crystal; space group; case; method; remark; overall energy of reaction per atom etched [eV]
bulk ZrF4; C2/c; etch reaction ZrF4(s) + 2 HI(g) → ZrF2I2(g) + 2 HF(g); RPBE//r²SCAN+rVV10; only r2SCAN+rVV10 has a lab check's verdict; 1.09
α-AlF3(01-12) at its fivefold-coordinated site; -; reaction Al* + 3 F* + 2 THF(g) → Al vacancy + AlF3(THF)2(g) at a top Al atom (originally bonded to 5 F), in-plane supercell area: 1.92 nm2; HSE06-D3(BJ)//r²SCAN+rVV10; not checked against measurements; 2.88
am-HfO2 with 6.7 F per nm² of surface; -; reaction Hf* + 4 F* + HBr(g) → Hf vacancy + HfF3Br(g) + HF(g) at a top Hf atom (originally bonded to 5 F and 1 O), in-plane supercell area: 1.19 nm2; HSE06-D3(BJ)//r²SCAN+rVV10; "r2SCAN+rVV10 missed its lab check on which materials etch; one patch of a glass that a learned potential made; the surface is metastable, as it has a lower form"; 4.09
fluorinated α-Al2O3(0001), with 15.3 F per nm²; -; reaction Al* + 3 F* + HCl(g) → Al vacancy + AlF2Cl(g) + HF(g) at a top Al atom (originally bonded to 3 O and 3 F), 1.37 nm² cell; ωB97M-V//r²SCAN+rVV10; r2SCAN+rVV10 missed its lab check on which materials etch; 4.88